Simulation summary

Fe2OF2 (C2/c); r²SCAN+U shifted to the HSE06 gap; onset of direct absorption at 1 per μm 3.90 eV; calculated onset above band gap 1.17 eV; onset of direct absorption at 10 per μm 5.21 eV; direct absorption at 589 nm 0.00 per μm; efficiency of an ideal solar cell 0.5 μm thick by direct absorption 0.8 %
Ru4ScY (#216); DFT-r2SCAN; states at the Fermi level 0.84 per eV per atom
Mg10FeO11 (P-1); r²SCAN+U; shear modulus 126 GPa; Young's modulus 302 GPa; Poisson ratio 0.20; density 3.82 g/cm³; hydrostatic bulk modulus 168 GPa; universal anisotropy index 0.11
AlMg2Zn (#38); DFT-r2SCAN; absorption of a small sphere in water (400 to 700 nm) 6.2 μm²/μm³; absorption of a small sphere in water (700 to 1350 nm) 2.3 μm²/μm³
Au3SrZn2 (#191); DFT-r2SCAN; colour CIELAB (L*) 93; colour CIELAB (a*) -9; colour CIELAB (b*) 24; colour CIELAB (C*) 25
C13H9BrO (#2); DFT-HSE06; calculated least direct gap 4.01 eV; calculated band gap with spin-orbit coupling 3.98 eV
HfPtZn2 (Cmcm); DFT-r2SCAN; unscreened plasma energy of free electrons 4.15 eV; least unscreened plasma energy over polarisations 3.52 eV; lowest plasmon 14.51 eV; plasmonic quality −ε1/ε2 at 633 nm 0.28; sunlight absorbed by an opaque piece 40 %; daylight through a 10 nm film 26 %
Cs2LaPuS4 (#10); DFT-HSE06; calculated band gap 2.10 eV
MgRhY4 (#216); DFT-r2SCAN; field gradient Vzz (Mg) -0.18 ×10²¹ V/m²; field gradient's asymmetry (Mg) 0.00; quadrupole coupling size (Mg) 0.844 MHz; highest NQR line (Mg) 0.253 MHz; field gradient Vzz (Rh) 11.3 ×10²¹ V/m²; field gradient's asymmetry (Rh) 0.00
Heusler MnNi2Sn (#225); r²SCAN with spin–orbit coupling; spin magnetisation 0.95 T [expt.: saturation magnetisation = 0.754 T (full Heusler, approximate value)]
Ba2Ga2O5 (Imma); DFT-r2SCAN; electron mass (along b) 0.23 m_e; electron mass (along c) 0.26 m_e; electron mass (along a) 0.27 m_e
AgInO8W2 (#15); DFT-r2SCAN; elastic constant (C11) 184 GPa; elastic constant (C12) 109 GPa; elastic constant (C13) 105 GPa; elastic constant (C22) 164 GPa; elastic constant (C23) 86.5 GPa; elastic constant (C33) 232 GPa
GaIn2Ti3 (#65); DFT-r2SCAN; elastic constant (C11) 162 GPa; elastic constant (C12) 82.6 GPa; elastic constant (C13) 71.9 GPa; elastic constant (C22) 163 GPa; elastic constant (C23) 67.5 GPa; elastic constant (C33) 139 GPa
F3Pt (#148); DFT-r2SCAN; volume 13.4 Å³ per atom
AsBaBi (#12); r²SCAN+rVV10; absorption of a small sphere in water (400 to 700 nm) 14 μm²/μm³; absorption of a small sphere in water (700 to 1350 nm) 6.4 μm²/μm³
LaNO2Ti (#24); DFT-r2SCAN; electrons per atom (filled shells, O 2p) 4.9; band centre from the valence band top (filled shells, O 2p) -3.33 eV; electrons per atom (filled shells, N 2p) 4.0; band centre from the valence band top (filled shells, N 2p) -1.96 eV
Cl9Cs3Mn2Rb (#164); r²SCAN+U+rVV10; field gradient Vzz (Rb) -4.79 ×10²¹ V/m²; field gradient's asymmetry (Rb) 0.00; quadrupole coupling size (Rb) 15.5 MHz; highest NQR line (Rb) 7.73 MHz; field gradient Vzz (Mn) 0.84 ×10²¹ V/m²; field gradient's asymmetry (Mn) 0.00
FeMn (#164); DFT-r2SCAN; wavelength (dip in reflectance) 460 nm; reflectance (dip in reflectance) 53 %
Hf2LiNa3O6 (#12); DFT-r2SCAN; mean Bader basin volume (Na) 7.9 Å³; mean Bader basin volume (Li) 3.3 Å³; mean Bader basin volume (Hf) 9.9 Å³; mean Bader basin volume (O) 15.6 Å³
WRh6Sb (P4/mmm); DFT-r2SCAN; states at the Fermi level 0.44 per eV per atom
MgAg4Ga2 (I4/mmm); DFT-r2SCAN; permittivity at 633 nm (ε1) -25; permittivity at 633 nm (ε2) 18
Fe2O24P6TeTi3 (#1); r²SCAN+U; volume 12.5 Å³ per atom
Ca2La2Y3 (Cmmm); DFT-r2SCAN; density 4.04 g/cm³
BaIn7Sn5 (Imm2), 119Sn Mössbauer spectrum; DFT-r2SCAN; mean isomer shift against CaSnO3 or SnO2 2.72 mm/s